Calculated properties

Crystal  Space group  Case  Method  Remark  Result
OH* + * → H* + O* on Al-terminated Ni2Al3(10-11), with * a surface site  -  -  harmonic transition-state theory on optB88-vdW//rev-vdW-DF2  the same calculation in rev-vdW-DF2 missed its lab check on barriers  log10 of the forward rate constant in s⁻¹ (200 °C) 5.9; log10 of the forward rate constant in s⁻¹ (300 °C) 7.1; log10 of the forward rate constant in s⁻¹ (400 °C) 7.9; log10 of the backward rate constant in s⁻¹ (300 °C, per site at unit coverages) -1.4
aqueous-phase B–O bond scission by H2O in the B(OH)2–OSi(OH)3 cluster model of borosilicate glass  -  4 further explicit waters, in pure water, associative path  r2SCAN-D4/SMD//B3LYP-D4  this method missed its lab check  Gibbs energy of the reactant complex relative to the separated reactants (25 °C) 1.3 kJ/mol; Gibbs energy of the first transition state relative to the separated reactants (B-O forms, 25 °C) 30.4 kJ/mol; Gibbs energy of the first intermediate relative to the separated reactants (adduct, 25 °C) 20.4 kJ/mol; Gibbs energy of the second intermediate relative to the separated reactants (adduct, 25 °C) 36.6 kJ/mol; Gibbs energy of the third transition state relative to the separated reactants (B-O breaks and 2 H transfers, 25 °C) 41.7 kJ/mol; Gibbs energy of the product complex relative to the separated reactants (25 °C) 5.9 kJ/mol
hydroxylated α-cristobalite SiO2(101) surface (4.9 ≡Si–OH per nm²) with HCl added at 4.9 per nm²  -  one impact of a neutral 25 eV Ar atom, incident along the normal, aimed at a point 0.1 Å from the highest Si atom, on a line that passes 1.42 Å from Cl 2.3 Å above the top and 0.07 Å from H 0.8 Å above the top, slab at 0 K, at the moment of the greatest force on the projectile  RPBE on r2SCAN geometries  not checked against measurements; one trajectory, not a mean  potential energy (relative to the slab at rest and the projectile far away) 5.84 eV
cleavage of the Si–C bond in Si(OH)3-CH3, a molecular model of low-k organosilicate glass, by the OH⁻ ion in water  -  no further explicit waters, etchant at 1 mol/L, associative path  PBE0-D3(BJ)/SMD//B3LYP-D4  this method missed its lab check; the change with temperature is unreliable; B3LYP-D4 and ωB97M-V disagree, so the saddle may be misplaced; with so few waters the barrier may be far off  log10 of the Eyring rate per bond in s⁻¹ (80 °C, 1 mol/L of etchant) -4.3
splitting of adsorbed MoOCl3 into adsorbed MoOCl2 and one chlorine adatom on Si-terminated Mo3Si(110) with silicon predeposited at an areal density of 17.7 atoms/nm²  -  1.35 nm² cell  rev-vdW-DF2  this method missed its lab check on clean surfaces' barriers; the surface itself rearranges; the layer rearranges into a higher form than its reference, and a lower one may exist; the search may have missed a lower arrangement of the layer; only an estimate, as no saddle converged  reverse activation barrier from the separately adsorbed products 0.48 eV; energy of the transition state relative to the gas-phase reactant -2.76 eV; energy of the transition state less that on the clean surface, both relative to the gas 0.34 eV
clean Si(001)-2×1  -  reaction SiH2Cl2(g) → SiHCl2* + H* (dissociative adsorption) at neighbouring atoms of two dimers in one row (bare Si and bare Si), 2.36 nm² cell  r2SCAN+rVV10  this method missed its lab check on barriers; the path was followed in a higher electronic state  activation barrier (from the adsorbed state) 0.36 eV; overall barrier (largest rise from any state to a later one) 0.36 eV
bare tetragonal SrTiO3(001), TiO2-ended  -  ordered monolayer of the amine C18H39N (R-NH2 → RNH2*, R = octadecyl), 3.3 molecules per nm², 1 per cell  r2SCAN+rVV10 on rev-vdW-DF2 geometries  not checked against measurements  reaction energy per molecule (from the uncoated surface and the gas, negative if favourable) -2.73 eV
Na/Nb co-doped SrTiO3 perovskite (2 Na replacing Sr and 2 Nb replacing Ti per 8 f.u.)  -  one quasi-random cell, stress-free, space group P1, pseudocubic axes a ≤ b ≤ c, single domain at 0 K and fixed strain  r2SCAN+rVV10 with PBEsol's Born charges and ε∞  this method missed its lab check; functionals give different space groups; seems to include a switch that may be irreversible; the cell is polar, so this may be a frozen ferroelectric's response; omits the quantum motion that keeps real SrTiO3 non-polar  permittivity between fields of ±1 MV/cm (along a) 229; polarization induced by 1 MV/cm (along a, in the stiffer sense) 12.33 μC/cm²; energy density stored at 1 MV/cm (along a, in the stiffer sense) 4.72 J/cm³
amorphous InGaO_x (In/Ga = 1/2)  -  O atom (bonded to 1 In and 2 Ga; 2.43 Å from the defect) at interstitial H (charge +1; as a hydroxyl; nearest metals Ga at 2.3 Å, Ga at 2.4 Å, In at 2.5 Å, Ga at 3.0 Å and In at 3.0 Å)  r²SCAN  not checked against measurements; a learned potential made the glass; without the cell's charged background, about 0.2 eV higher per unit of positive charge; with the core hole its sign may differ  initial-state O 1s binding-energy shift (relative to its element's mean in the defect-free film) -0.70 eV; initial-state O 1s binding-energy shift (relative to the same atom without the defect) -0.21 eV
amorphous oxide with a metal composition of In:Ga:Zn = 2:3:1  -  Zn atom (bonded to 4 O; 3.02 Å from the defect) at interstitial H (charge -1; as a hydroxyl; nearest metals Ga at 2.3 Å, In at 2.8 Å, In at 2.8 Å, In at 2.9 Å and Ga at 2.9 Å)  r²SCAN  such values missed their lab check; a learned potential made the glass; metals trap two of the electrons, and in HSE06 such forms are almost never as stable as charge +1; includes a lasting rearrangement of the glass; the sign means little, as η is near 1  quadrupole coupling C_Q of ⁶⁷Zn 6.9 MHz; field-gradient asymmetry η 0.91
amorphous oxide with a metal composition of In:Ga:Zn = 3:2:1  -  O atom (bonded to 2 In and 1 Ga; 2.99 Å from the defect) at interstitial H (charge -1; as a hydroxyl; nearest metals Ga at 2.3 Å, In at 2.5 Å, Ga at 2.5 Å, In at 2.6 Å and In at 2.9 Å)  LAK on r2SCAN geometries  such values missed their lab check; a learned potential made the glass; metals trap two of the electrons, and in HSE06 such forms are almost never as stable as charge +1; includes a lasting rearrangement of the glass  quadrupole coupling C_Q of ¹⁷O 2.41 MHz
interstitial H near the interface of amorphous La2O3 on amorphous SiO2  -  3.0 Å into the amorphous La2O3 from interface 2, bonded to 1 La + 1 O at charge +1, bonded to 3 La at charge -1  TASK  one site in one model; shallow levels aren't counted; its depth differs with its charge  stable charge with the Fermi level at the VBM of amorphous La2O3 1 e; stable charge with the Fermi level at the CBM of amorphous La2O3 -1 e
monatomic chlorine adsorbed on the Si-terminated (112) facet of tetragonal-phase WSi2 after adsorption of 18.5 tungsten atoms per square nanometer  -  1.24 nm² cell  RPBE//rev-vdW-DF2  the same calculation in rev-vdW-DF2 missed its lab check on clean surfaces; the layer is metastable  adsorption energy (negative if bound) -4.62 eV; change in adsorption energy from the clean surface (positive if weaker) -1.13 eV
gaseous GaH(OtBu)  -  name: (tert-butoxo)hydridogallium  binary-encounter-Bethe (BEB) theory on G0W0 levels//ωB97X-D3(BJ)  not checked against measurements  electron energy at the peak of the ionization cross section 76 eV
zinc-blende InP  F-43m  Mg on In's site next to P on In's site, charge -1, C1 symmetry, local vibrational mode: the 14th highest of 14 found about its light atoms, in a phonon gap  r²SCAN  further local modes may be missing  angle of the motion from a ⟨110⟩ direction (for the defect's Mg) 13 degrees
H adatom on Co/Si-terminated CoSi(100) at an initial I coverage of 6.0 nm⁻²  -  1.17 nm² cell  RPBE//rev-vdW-DF2  the same calculation in rev-vdW-DF2 missed its lab check on clean surfaces  formation energy (against H2(g)) 0.02 eV; change in adsorption energy from the clean surface (positive if weaker) 0.14 eV
amorphous InGaO_x (In/Ga = 1/5)  -  O atom (bonded to 1 In and 2 Ga; 3.54 Å from the defect) at interstitial H (charge -1; as a hydroxyl; nearest metals Ga at 2.5 Å, In at 2.7 Å, Ga at 2.7 Å, Ga at 2.9 Å and Ga at 2.9 Å)  r²SCAN  not checked against measurements; a learned potential made the glass; metals trap two of the electrons, and in HSE06 such forms are almost never as stable as charge +1; without the cell's charged background, about 0.2 eV higher per unit of positive charge; with the core hole its sign may differ  initial-state O 1s binding-energy shift (relative to its element's mean in the defect-free film) -0.10 eV; initial-state O 1s binding-energy shift (relative to the same atom without the defect) 0.06 eV
substitutional indium (In_Hf) near the interface in an amorphous HfO2-on-In3GaZn2O8 stack, both layers amorphous  -  2.1 Å into the amorphous HfO2 from interface 2, at a site bonded to 7 O  TASK  one site in one model; one charge is only metastable; the glass itself may hold the carrier; the same calculation in HSE06 missed its lab check  transition level above valence band of amorphous In3GaZn2O8 (0/-1) -0.06 eV
Ti(cyclo[CCHCHCHCH])(N(CH3)2)3 adsorbed on Si/Ti-terminated C54-TiSi2(131) (axes a < b < c)  -  -  rev-vdW-DF2  this method missed its lab check; an adsorbate's ring lies on the surface, and has nearly left its metal; some starts fell apart, so it may be short-lived  formation energy (against Ti(s), CH4(g), NH3(g) and H2(g)) 6.88 eV
amorphous oxide with a metal composition of In:Ga:Zn = 1:3:6  -  O atom (neighbours Ga at 1.86 Å (which has 4 O), Ga at 1.89 Å (4 O), In at 2.17 Å (7 O); 3.36 Å from the defect) at an O vacancy (charge +2; the missing O was bonded to 1 Ga and 2 Zn; nearest metals Zn at 2.3 Å, Zn at 2.4 Å, Zn at 2.9 Å, Ga at 3.0 Å and Ga at 3.1 Å)  r2SCAN with half a core hole  such values missed their lab check; a learned potential made the glass; includes a lasting rearrangement of the glass  shift of the onset of the O K-edge absorption (relative to the same atom without the defect) 0.31 eV; shift of the centroid of the O K-edge absorption (relative to the same atom without the defect) -0.31 eV
interstitial Cu near the interface of amorphous HfO2 on amorphous InGaZn4O7  -  1.7 Å into the amorphous InGaZn4O7 from interface 2, bonded to 4 O at charge +3, bonded to 3 O + 2 Zn at charge +1, Fermi level at the VBM of amorphous InGaZn4O7, against fcc Cu  HSE  one site in one model; includes a wider rearrangement of the stack; a hybrid's energy for a metal is a doubtful reference; not checked against measurements  formation energy (charge +3) -4.22 eV; formation energy (charge +1) -0.99 eV
wurtzite GaN  P63mc  Fe on Ga's site next to Mg on Ga's site, charge -1, spin 5/2, about Cs symmetry, nucleus: Ga with 4 N at 1.91 to 1.96 Å, 3.21 Å from the atom with the most spin, mean of 2 alike  DD-PBE0 on HSE06 geometries  the isotropic part lacks core polarization  isotropic ⁶⁹Ga hyperfine coupling a 7.30 MHz; axial ⁶⁹Ga hyperfine coupling b (A∥ = a + 2b) 0.91 MHz
NbAl3  I4/mmm  Ge on Al's site, the lowest of the inequivalent sites, rich limits set by the pure elements or spontaneous vacancies, ignoring other compounds  PBEsol on r2SCAN geometries  not checked against measurements  solution energy (Nb-rich, Ge from bulk Ge) -0.29 eV; solution energy (Al-rich, Ge from bulk Ge) 0.27 eV
Pd2Si  P-62m  Cu migration by the vacancy mechanism, on Pd's site, paired with a vacancy of Pd  r²SCAN  -  Bader charge of Cu (in the lowest state) 0.08 e; magnetic moment of Cu (in the lowest state) 0 μB; relaxation volume (in the lowest state) -5.1 Å³; shortest Cu-Si distance (in the lowest state) 2.42 Å; shortest Cu-Pd distance (in the lowest state) 2.70 Å